K<sub>3</sub>VO<sub>3</sub>S (P2<sub>1</sub>/m)
functional: DFT (r2SCAN)
average net Bader charge per K atom: 0.85 e
average net Bader charge per V atom: 2.09 e
average net Bader charge per O atom: -1.13 e
average net Bader charge per S atom: -1.23 e

PaUS<sub>4</sub> (I4<sub>1</sub>/amd)
functional: DFT (r2SCAN)
average net Bader charge per Pa atom: 2.34 e
average net Bader charge per U atom: 2.06 e
average net Bader charge per S atom: -1.10 e